First-principles data

zincblende ZnSe, substitutional N impurity at the Se site complexed with the Se vacancy (N_Se–V_Se), charge -1, Cs symmetry, local vibrational mode: the 2nd highest of 4
functional: r2SCAN
remark: the structure may be metastable in r2SCAN
isotope shift of the harmonic wavenumber (¹⁵N in place of ¹⁴N at the defect's N): -16.6 cm-1

diamond-cubic Ge (Fd-3m), Sb on a lattice site complexed with O in an interstitial position (Sb_Ge–Oᵢ), at the measured lattice, charge +1, C1 symmetry, local vibrational mode: the highest of 2, an asymmetric Ge-O-Ge stretch
functional: r2SCAN
isotope shift of the harmonic wavenumber (¹⁸O in place of ¹⁶O at the defect's O): -43.5 cm-1

HfO₂ (Pca2₁), substitutional Mg impurity at the Hf site complexed with a substitutional N impurity at the O site (Mg_Hf–N_O), charge +2, at a 3-fold site of O, C1 symmetry, local vibrational mode: the highest of 2
functional: r2SCAN
remark: its lab check passed, but had no case like this
isotope shift of the harmonic wavenumber (¹⁵N in place of ¹⁴N at the defect's N): -22.8 cm-1

2H-WS2 (P63/mmc), vacancy of W next to interstitial H, 2H polytype, at the measured lattice, charge -1, Cs symmetry, local vibrational mode: the 2nd highest of 3, a bend or wag of H across its bond to S
functional: r2SCAN
remark: the ground state's spin is unsure
isotope shift of the harmonic wavenumber (D in place of the defect's H): -197.1 cm-1
harmonic H/D wavenumber ratio (D in place of the defect's H): 1.384
isotope shift of the harmonic wavenumber (³⁴S in place of ³²S at an S 1.35 Å from the defect's H): -0.7 cm-1

β-Ga₂O₃, substitutional In impurity at the Ga site complexed with a substitutional Si impurity at the Ga site (In_Ga–Si_Ga), charge +1, at a 6-fold site of Ga and a 4-fold site of Ga, C1 symmetry, local vibrational mode: the highest of 4, mainly a stretch of O-Si
functional: r2SCAN
remark: its lab check passed, but had no case like this
isotope shift of the harmonic wavenumber (³⁰Si in place of ²⁸Si at the defect's Si): -10.9 cm-1
isotope shift of the harmonic wavenumber (¹⁸O in place of ¹⁶O at an O 1.64 Å from the defect's Si): -22.3 cm-1

cassiterite (SnO₂), substitutional Ga impurity at the Sn site complexed with H in an interstitial position (Ga_Sn–Hᵢ), charge 0, Cs symmetry, local vibrational mode: the highest of 4, mainly a stretch of O-H
functional: r2SCAN
isotope shift of the harmonic wavenumber (D in place of the defect's H): -938.4 cm-1
harmonic H/D wavenumber ratio (D in place of the defect's H): 1.374
isotope shift of the harmonic wavenumber (¹⁸O in place of ¹⁶O at an O 0.98 Å from the defect's H): -11.3 cm-1

zincblende AlAs (F-43m), substitutional C impurity at the As site complexed with a substitutional O impurity at the As site (C_As–O_As), charge 0, Cs symmetry, local vibrational mode: the 9th highest of 12 found about its light atoms, mostly of atoms other than the defect's C and O, in a phonon gap
functional: r2SCAN
remark: its lab check passed, but had no case like this; further local modes may be missing
isotope shift of the harmonic wavenumber (¹³C in place of ¹²C at the defect's C): -1.0 cm-1

A-type La₂O₃, substitutional N impurity at the O site complexed with a substitutional Si impurity at the La site (N_O–Si_La), charge +2, at a 4-fold site of O, C1 symmetry, local vibrational mode: the 5th highest of 5, shared by the defect's N and Si
functional: r2SCAN
remark: its lab check passed, but had no case like this
isotope shift of the harmonic wavenumber (³⁰Si in place of ²⁸Si at the defect's Si): -3.2 cm-1
isotope shift of the harmonic wavenumber (¹⁵N in place of ¹⁴N at the defect's N): -11.4 cm-1
isotope shift of the harmonic wavenumber (¹⁸O in place of ¹⁶O at an O 1.53 Å from the defect's N): -10.9 cm-1

zincblende GaAs (F-43m), As-on-Ga antisite complexed with a substitutional B impurity at the Ga site (As_Ga–B_Ga), charge +1, Cs symmetry, local vibrational mode: the highest of 3
functional: r2SCAN
isotope shift of the harmonic wavenumber (¹⁰B in place of ¹¹B at the defect's B): 22.8 cm-1

monoclinic ZrO₂, substitutional C impurity at the O site complexed with a substitutional N impurity at the O site (C_O–N_O), charge +3, at a 3-fold site of O, C1 symmetry, local vibrational mode: the only one, mainly a stretch of N-C
functional: r2SCAN
remark: its lab check passed, but had no case like this
isotope shift of the harmonic wavenumber (¹⁵N in place of ¹⁴N at the defect's N): -31.8 cm-1
isotope shift of the harmonic wavenumber (¹³C in place of ¹²C at the defect's C): -44.2 cm-1

zinc-blende GaP (F-43m), O on P's site next to O on P's site, charge +2, C2v symmetry, local vibrational mode: the highest of 6 found about its light atoms, shared by the defect's O and O
functional: r2SCAN
isotope shift of the harmonic wavenumber (¹⁸O in place of ¹⁶O at both of the defect's O): -22.7 cm-1

2H-AlN, substitutional B impurity at the Al site complexed with a substitutional O impurity at the N site (B_Al–O_N), charge -1, C1 but nearly Cs symmetry, local vibrational mode: the only one, in a phonon gap
functional: r2SCAN
remark: its lab check passed, but had no case like this
isotope shift of the harmonic wavenumber (¹⁰B in place of ¹¹B at the defect's B): 4.0 cm-1

ordered Hf₀.₅Zr₀.₅O₂ (Pc), substitutional Al impurity at the Hf site complexed with a substitutional Si impurity at the Hf site (Al_Hf–Si_Hf), polar orthorhombic phase, Hf and Zr in alternate (001) planes, charge -1, C1 symmetry, local vibrational mode: the highest of 3
functional: r2SCAN
remark: its lab check passed, but had no case like this
isotope shift of the harmonic wavenumber (³⁰Si in place of ²⁸Si at the defect's Si): -10.9 cm-1
isotope shift of the harmonic wavenumber (¹⁸O in place of ¹⁶O at an O 1.64 Å from the defect's Si): -11.3 cm-1

zincblende InP (F-43m), substitutional N impurity at the P site complexed with a substitutional O impurity at the P site (N_P–O_P), charge -1, C1 but nearly Cs symmetry, local vibrational mode: the 4th highest of 5
functional: r2SCAN
isotope shift of the harmonic wavenumber (¹⁸O in place of ¹⁶O at the defect's O): -18.5 cm-1

θ-Al₂O₃, Al vacancy complexed with H in an interstitial position (V_Al–Hᵢ), charge 0, C1 symmetry, local vibrational mode: the only one, mainly a stretch of O-H
functional: r2SCAN
isotope shift of the harmonic wavenumber (D in place of the defect's H): -1009.8 cm-1
harmonic H/D wavenumber ratio (D in place of the defect's H): 1.374
isotope shift of the harmonic wavenumber (¹⁸O in place of ¹⁶O at an O 0.97 Å from the defect's H): -11.9 cm-1

3C-SiC, substitutional B impurity at the C site complexed with a substitutional B impurity at the Si site (B_C–B_Si), 3C polytype, charge 0, C3v symmetry, local vibrational mode: the only one, mostly of atoms other than the defect's B and B, 2-fold degenerate, in a phonon gap
functional: r2SCAN
remark: its lab check passed, but had no case like this
isotope shift of the harmonic wavenumber (¹⁰B in place of ¹¹B at both of the defect's B): 2.5 cm-1

rutile TiO₂, substitutional Ga impurity at the Ti site complexed with H in an interstitial position (Ga_Ti–Hᵢ), charge 0, C1 symmetry, local vibrational mode: the 2nd highest of 2, a bend or wag of H across its bond to O
functional: r2SCAN
remark: the perfect host has unstable modes in r2SCAN
isotope shift of the harmonic wavenumber (¹⁸O in place of ¹⁶O at an O 0.98 Å from the defect's H): -1.8 cm-1

cubic BAs, As-on-B antisite complexed with H in an interstitial position (As_B–Hᵢ), charge +1, C3v symmetry, local vibrational mode: the 2nd highest of 2, a bend or wag of H across its bond to As, 2-fold degenerate
functional: r2SCAN
remark: the cell may be too small
isotope shift of the harmonic wavenumber (D in place of the defect's H): -296.3 cm-1
harmonic H/D wavenumber ratio (D in place of the defect's H): 1.360

CuAu-I ordered InGaAs2 (P-4m2), Si on Ga's site next to a vacancy of In, In and Ga in alternate (001) planes (the real alloy is mostly random), charge 0, C1 symmetry, local vibrational mode: the 3rd highest of 3
functional: r2SCAN
remark: a nearby empty level may soften the modes too much
isotope shift of the harmonic wavenumber (³⁰Si in place of ²⁸Si at the defect's Si): -9.2 cm-1

tetragonal SrTiO₃ (I4/mcm), substitutional Al impurity at the Ti site complexed with H in an interstitial position (Al_Ti–Hᵢ), charge 0, C1 but nearly Cs symmetry, local vibrational mode: the 3rd highest of 3, a bend or wag of H across its bond to O
functional: r2SCAN
remark: the perfect host has unstable modes in r2SCAN; may lie within the host's longitudinal optical band
isotope shift of the harmonic wavenumber (¹⁸O in place of ¹⁶O at a nearby O): -5.3 cm-1

ZnTe (F-43m), substitutional Al impurity at the Zn site complexed with a substitutional N impurity at the Te site (Al_Zn–N_Te), charge 0, C3v symmetry, local vibrational mode: the 2nd highest of 4 found about its light atoms, 2-fold degenerate
functional: r2SCAN
remark: further local modes may be missing
isotope shift of the harmonic wavenumber (¹⁵N in place of ¹⁴N at the defect's N): -14.0 cm-1

wurtzite GaN, substitutional Al impurity at the Ga site complexed with the Ga vacancy (Al_Ga–V_Ga), charge -3, C1 symmetry, local vibrational mode: the highest of 5 found about its light atoms, mainly a stretch of N-Al
functional: r2SCAN
isotope shift of the harmonic wavenumber (¹⁵N in place of ¹⁴N at an N 1.79 Å from the defect's Al): -21.0 cm-1

ZrSiO₄ (I4₁/amd), Si vacancy complexed with H in an interstitial position (V_Si–Hᵢ), charge -3, C1 but nearly Cs symmetry, local vibrational mode: the only one, mainly a stretch of O-H
functional: r2SCAN
isotope shift of the harmonic wavenumber (D in place of the defect's H): -938.8 cm-1
harmonic H/D wavenumber ratio (D in place of the defect's H): 1.373
isotope shift of the harmonic wavenumber (¹⁸O in place of ¹⁶O at an O 0.98 Å from the defect's H): -11.3 cm-1

wurtzite ZnO (P6₃mc), substitutional Cu impurity at the Zn site complexed with a substitutional Si impurity at the Zn site (Cu_Zn–Si_Zn), charge +2, C1 symmetry, local vibrational mode: the highest of 4, mainly a stretch of O-Si
functional: r2SCAN
remark: its lab check passed, but had no case like this
isotope shift of the harmonic wavenumber (³⁰Si in place of ²⁸Si at the defect's Si): -12.5 cm-1
isotope shift of the harmonic wavenumber (¹⁸O in place of ¹⁶O at an O 1.64 Å from the defect's Si): -24.7 cm-1

B1 MgO, substitutional Na impurity at the Mg site complexed with H in an interstitial position (Na_Mg–Hᵢ), charge 0, Cs symmetry, local vibrational mode: the highest of 3, mainly a stretch of O-H
functional: r2SCAN
isotope shift of the harmonic wavenumber (D in place of the defect's H): -980.7 cm-1
harmonic H/D wavenumber ratio (D in place of the defect's H): 1.372
isotope shift of the harmonic wavenumber (¹⁸O in place of ¹⁶O at an O 0.96 Å from the defect's H): -12.3 cm-1

hafnon (HfSiO₄), Si-on-Hf antisite complexed with the Hf vacancy (Si_Hf–V_Hf), charge -4, C2 symmetry, local vibrational mode: the 3rd highest of 3 found about its light atoms, in a phonon gap
functional: r2SCAN
remark: its lab check passed, but had no case like this
isotope shift of the harmonic wavenumber (³⁰Si in place of ²⁸Si at the defect's Si): -6.6 cm-1

C (Fd-3m), Si on a lattice site complexed with the C self-interstitial (Si_C–Cᵢ), charge +1, C1 but nearly Cs symmetry, local vibrational mode: the highest of 3, mainly a stretch of C-C
functional: r2SCAN
isotope shift of the harmonic wavenumber (¹³C in place of ¹²C at the defect's C): -36.3 cm-1
isotope shift of the harmonic wavenumber (¹³C in place of ¹²C at a C 1.30 Å from the defect's C): -31.0 cm-1

alpha-quartz GeO2 (P3121), F on O's site next to Si on Ge's site, charge +1, C1 symmetry, local vibrational mode: the 8th highest of 9, in a phonon gap
functional: r2SCAN
remark: its lab check passed, but had no case like this
isotope shift of the harmonic wavenumber (³⁰Si in place of ²⁸Si at the defect's Si): -1.7 cm-1

bixbyite In2O3 (Ia-3), N on O's site next to Si on In's site, charge +4, C1 symmetry, local vibrational mode: the 4th highest of 6 found about its light atoms
functional: r2SCAN
remark: its lab check passed, but had no case like this; the defect has a further local mode, which wasn't calculated
isotope shift of the harmonic wavenumber (³⁰Si in place of ²⁸Si at the defect's Si): -5.3 cm-1
isotope shift of the harmonic wavenumber (¹⁵N in place of ¹⁴N at the defect's N): -1.4 cm-1
isotope shift of the harmonic wavenumber (¹⁸O in place of ¹⁶O at an O 1.65 Å from the defect's Si): -28.0 cm-1

CaF₂ (Fm-3m), substitutional La impurity at the Ca site complexed with H in an interstitial position (La_Ca–Hᵢ), charge 0, C4v symmetry, local vibrational mode: the highest of 2, mainly a stretch of La-H
functional: r2SCAN
isotope shift of the harmonic wavenumber (D in place of the defect's H): -311.9 cm-1
harmonic H/D wavenumber ratio (D in place of the defect's H): 1.395